Computed values

1. SnTaGe2 [Pmc21]: DFT (PBEsol) near-Fermi-level density of states (DOS, window half-width ≈ 0.2 eV) 0.532 states/eV per atom